First-principles data

Within B3LYP-D4/C-PCM, the first transition state in the aqueous cleavage of the Si-O bond of Si(OH)2-O in the ring Si(OH)2O(SiH2O)2 (a cluster model of strained SiO2) by H2PO4⁻ (3 further explicit waters, etchant at 1 mol/L, associative path; at this point: Si-O forms) is found to have a length of the Si–O bond to the leaving group of 1.648 Å, an imaginary-mode frequency ν<sub>i</sub> (magnitude) of 109 cm⁻¹, an internuclear distance of the nascent Si–O bond of 2.299 Å and a ∠(forming bond, bond to LG) of 79 °. Within HSE06, a sulfur–tantalum defect pair (S<sub>O</sub>–Ta<sub>Hf</sub>) in m-HfO<sub>2</sub> (charge 0, spin 1/2, on the O site with 3 Hf at a mean 2.08 Å, about C1 symmetry, nucleus: O with 2 Hf at 2.06 to 2.08 Å and 1 Ta at 2.10 Å, 2.1 Å from the atom with the most spin) (remark: the sign means little, as η is near 1) is found to have a ¹⁷O NQCC of -2.36 MHz and a nuclear quadrupole coupling asymmetry η of 0.99. an Mo atom dissolved interstitially in amorphous As<sub>2</sub>Se<sub>3</sub> (q = +5 e, Fermi level in mid-gap, arithmetic mean over the global-minimum sites of the cells) was studied in HSE06 on r²SCAN geometries (remark: not checked against measurements; a learned potential made the glass; the guest binds to a flaw of the glass in some cells), where its solution energy relative to a free molybdenum atom equals -1.50 eV. Within DD-PBE0 on HSE06 geometries, a lanthanum–copper defect pair (La<sub>Al</sub>–Cu<sub>i</sub>) in α-Al<sub>2</sub>O<sub>3</sub> (charge +3, spin 1, about C1 symmetry, nucleus: La with 9 O at 2.12 to 2.89 Å, part of the defect, 4.09 Å from the atom with the most spin) is found to have an atomic spin population (Voronoi partitioning) of 0.003 electrons. orthorhombic IrSi (Pnma, No. 62) (MnP-type, b < a < c, (101)[010] shear, all other stress components relaxed) was studied in RPBE (remark: not checked against measurements; in r2SCAN an instability sets in before the peak), where its γ<sub>eng</sub> at τ<sub>peak</sub> equals 19.6 %. a free-standing (110) slab of tetragonal (P42/nmc) Hf<sub>0.5</sub>Zr<sub>0.5</sub>O<sub>2</sub> with 6 cation layers (indexed using lattice parameters 3.6, 3.6 and 5.2 Å, Hf planes alternating with Zr planes, 2 additional peroxidic O per 26 Å² on each of the two surfaces) was studied in r²SCAN+rVV10 (remark: not checked against measurements; it may have no barrier to the lower form; only metastable), where its effective CN in cation plane 1, numbered from the surface inward and averaged over both faces equals 7.5. The etch step (*N)2(*NH)Si(OH) + H2O(g) → (*N)(*NH)Si(OH)2 + *NH (H2O breaking the Si-N back bond (to *N), with a neighbouring group of the surface as the proton's relay) on (0001) face of beta-Si<sub>3</sub>N<sub>4</sub> carrying 6.0 OH and 6.0 NH groups per square nanometer (1.50 nm² surface cell) was studied in rev-vdW-DF2//r²SCAN+rVV10 (remark: not checked against measurements; the surface is metastable, as it has a lower form), where its adsorption energy of the pre-reaction complex (negative if exothermic) equals -0.58 eV, its E<sub>rxn</sub> (product minus isolated reactants) equals 0.82 eV and its product energy relative to the separated reactants at the best site found equals 0.07 eV. the TiSi<sub>2</sub>(111) surface reaction TiF<sub>4</sub>* → TiF<sub>3</sub>* + F* (C54 structure, Si-terminated slab, 17.6 at./nm² of preadsorbed H) (surface cell area 1.36 nm²) was studied in harmonic transition-state theory on r²SCAN+rVV10//rev-vdW-DF2 (remark: the same calculation in rev-vdW-DF2 missed its lab check on clean surfaces' barriers; the layer has a lower arrangement that the search missed; the surface itself rearranges; the layer rearranges into a higher form than its reference, and a lower one may exist; the search may have missed a lower arrangement of the layer; may include a further rebuilding of the surface; may be too fast, as any rise to the separated fragments isn't counted), where its log10 of the reactive sticking coefficient at 300 °C, neglecting site blocking by the layer equals -9.1. the aqueous oxidation of the Ge-Si bond of GeH(SiH3)2-SiH3 (a cluster model of SiGe) by H2O2 with NH3 (3 further explicit waters, etchant at 1 mol/L, its parts already together, multistep oxidation) was studied in PBE0-D3(BJ)/SMD//B3LYP-D4 (remark: this method missed its lab check), where its Gibbs free energy of the reactant complex relative to the separated reactants at 25 °C equals 31.8 kJ mol⁻¹, its first transition-state free energy referenced to the reactants at infinite separation (silicon–oxygen bond formation, 25 °C) equals 59.0 kJ mol⁻¹, its free energy ΔG<sub>int</sub> at 25 °C of the reaction intermediate prior to bond scission relative to the free reactants equals 51.6 kJ mol⁻¹, its Gibbs energy of the second transition state relative to the separated reactants (Ge-O forms, Ge-Si breaks, O-O breaks and 2 H transfers, 25 °C) equals 71.6 kJ/mol and its Gibbs free energy change from the separated reactants to the product complex at 25 °C equals -367.0 kJ mol⁻¹. Within LAK on r²SCAN geometries, an In atom (bonded to 5 O at 2.12 to 2.22 Å) in amorphous In-Ga-Zn oxide (In:Ga:Zn = 4:1:1) (defect-free, quenched sample 7) (remark: such values missed their lab check, which had only other elements; a learned potential made the glass) is found to have a ¹¹⁵In quadrupolar coupling constant C_Q of 118 MHz. Within LAK ΔSCF on r²SCAN geometries, a Zn atom (neighbours O at 2.01, 2.02, 2.03, 2.11 and 2.35 Å; nearest metal In at 2.84 Å) in amorphous indium zinc oxide with an atomic In:Zn ratio of 5:1 (defect-free, melt-quenched sample 4) (remark: not checked against measurements; a learned potential made the glass) is found to have a zinc 2p core-level binding energy minus its mean value in the film without defects of 0.32 eV. The gold–vacancy pair moving on the cobalt sublattice in hcp Co (P6<sub>3</sub>/mmc, No. 194) (path: the lowest for long-range travel) was studied in PBEsol (remark: a rival form or path lies close; the same calculation in RPBE missed its lab check), where its minimum eigenvalue of ΔP<sub>ij</sub> = P<sub>ij</sub>(saddle) − ⟨P<sub>ij</sub>(ground state)⟩, averaged over orientations, P being the elastic dipole tensor (positive for expansion) equals -2.3 eV, its ΔP<sub>2</sub> (ΔP<sub>1</sub> ≤ ΔP<sub>2</sub> ≤ ΔP<sub>3</sub>), principal values of the saddle-point elastic dipole minus the orientation-averaged ground-state dipole, positive = expansive equals 3.2 eV and its max. principal value of the migration dipole tensor, transition state minus orientational average of the ground state (> 0 for expansion) equals 6.7 eV. A surface Ga atom (bonded to 2 As, and to O of the adsorbate; 0.8 Å below the adsorbate-free surface's top heavy atom) beside adsorbed atomic O on bare In<sub>0.5</sub>Ga<sub>0.5</sub>As (110) substrate (surface concentration Γ = 0.69 nm⁻²) was studied in HSE06 ΔSCF on r²SCAN+rVV10 geometries (remark: its lab check passed, but had no case like this; the alloy is an ordered stand-in; its calibration, in a metal, may not carry over; a bond of the surface opens), where its Ga 2p3/2 BE (vs. E<sub>vac</sub> of the adsorbate-free surface, one-point calibration to experiment) equals 1122.12 eV. Within RPBE//rev-vdW-DF2, the reaction Mo(C6H6)2* → Mo(cyclo[CCHCHCHCHCH])(C6H6)* + H* on Si-terminated tetragonal MoSi2(112) precovered with 1.2 C6H6 per nm² (surface cell area 1.65 nm²) (remark: an adsorbed state may be short-lived; the reactant is unbound in this method, so this means little) is found to have an energy barrier for the surface reaction from the adsorbed initial state of 1.22 eV. Within G0W0@ωB97X-D3(BJ)//ωB97X-D3(BJ), gaseous TeMe(CF3) (name: methyl(trifluoromethyl)tellurium) (remark: not checked against measurements) is found to have a binding energy of occupied level 14 counted down from the HOMO, degenerate levels counted once of 40.6 eV. MgZnO<sub>2</sub>:Al (space group Pmc2₁) with Al substituting 6.25% of Mg, [Al_Mg] = 1.3×10²¹ cm⁻³ (neutral dopants arranged periodically in an ordered alloy, fixed undoped r2SCAN cell, without spin-orbit interaction) was studied in r²SCAN (remark: the same calculation in HSE06 missed its lab check), where its Fermi level relative to the valence band maximum equals 3.695 eV, its increase in the optical absorption threshold energy equals 1.049 eV, its optical effective mass of electrons m*<sub>opt</sub> equals 0.508 m_0 and its bare plasma energy equals 1.90 eV.